{"compound": "Al2SbAs", "space_group": "Cmmm", "system": "periodic 3/3 multilayer", "method": "PBEsol+D3(BJ)", "formation energy [eV/atom]": -0.09}
{"compound": "Rb2CaMgSb2", "space_group": "P-4m2", "method": "PET-OMat-S (machine-learned potential)", "formation energy [eV/atom]": -0.68}
{"compound": "MgCaRbCsSb2", "space_group": "Pmm2", "system": "periodic 1/1 multilayer", "method": "PBEsol", "formation energy [eV/atom]": -0.70}
{"compound": "TaAsP", "space_group": "Cm", "method": "r2SCAN", "formation energy [eV/atom]": -0.63}
{"compound": "TiPd2Al", "space_group": "P63/mmc", "method": "r2SCAN", "formation energy [eV/atom]": -0.71}
{"compound": "Ga2PdLa", "space_group": "Cmcm", "method": "PBEsol", "formation energy [eV/atom]": -0.79}
{"compound": "Cs4Cd4P2BiSb", "space_group": "P4mm", "system": "periodic 2/2 multilayer", "method": "OFR2", "remark": "doubtful: it includes the strain energy of another functional's geometry", "formation energy [eV/atom]": -0.39}
{"compound": "GaOs4", "space_group": "I4/m", "method": "LDA", "remark": "doubtful: it includes the strain energy of another functional's geometry", "formation energy [eV/atom]": 0.27}
{"compound": "SiS2", "system": "2D slab", "method": "r2SCAN+D3(BJ)", "formation energy [eV/atom]": -0.68}
{"compound": "MnSeS", "space_group": "P-3m1", "system": "periodic 4/4 multilayer", "method": "mBEEF", "remark": "doubtful: it includes the strain energy of another functional's geometry", "formation energy [eV/atom]": -0.58}
{"compound": "In2As2TeSSe4", "space_group": "P3m1", "system": "periodic 2/2 multilayer", "method": "rev-vdW-DF2", "formation energy [eV/atom]": -0.27}
{"compound": "SnPb3O", "space_group": "Pm-3m", "method": "SevenNet-0 (machine-learned potential)", "formation energy [eV/atom]": -0.25}
{"compound": "Fe2Mn2NbTa", "space_group": "Imm2", "system": "periodic 1/1 multilayer", "method": "r2SCAN", "remark": "doubtful: a missing or small moment may come from starting with too little spin, or none", "formation energy [eV/atom]": 0.16}
{"compound": "RhNiTa2", "space_group": "P2/m", "system": "periodic 4/4 multilayer", "method": "r2SCAN+rVV10", "formation energy [eV/atom]": -0.29}
{"compound": "ZnSnS2", "system": "2D slab", "method": "PBEsol", "remark": "doubtful: it includes the strain energy of another functional's geometry", "formation energy [eV/atom]": -0.43}
{"compound": "BaTaO3", "space_group": "Pm-3m", "method": "r2SCAN", "formation energy [eV/atom]": -3.18}
{"compound": "Cu2MgCa", "space_group": "P4/mmm", "method": "SCAN+rVV10", "remark": "doubtful: it includes the strain energy of another functional's geometry", "formation energy [eV/atom]": -0.06}
{"compound": "MoTiS2TeSe", "space_group": "P3m1", "system": "periodic 1/1 multilayer", "method": "r2SCAN+rVV10", "formation energy [eV/atom]": -0.97}
{"compound": "SnZnSSe", "space_group": "P3m1", "method": "r2SCAN+rVV10", "formation energy [eV/atom]": -0.57}
{"compound": "LuLaCa4Ge2N2", "space_group": "P4/mmm", "system": "periodic 2/2 multilayer", "method": "SevenNet-0 (machine-learned potential)", "formation energy [eV/atom]": -0.92}
{"compound": "Co2Mn", "space_group": "Fd-3m", "method": "MACE-MPA-0 (machine-learned potential)", "formation energy [eV/atom]": 0.05}
{"compound": "GeSnC", "space_group": "I41md", "method": "r2SCAN", "remark": "doubtful: it includes the strain energy of another functional's geometry", "formation energy [eV/atom]": 0.79}
{"compound": "Hg2ZnSSe2", "space_group": "Cmc21", "method": "SG4", "formation energy [eV/atom]": -0.33}
{"compound": "NbHfCS", "space_group": "P-6m2", "method": "PET-OMAD-S (machine-learned potential)", "formation energy [eV/atom]": -1.19}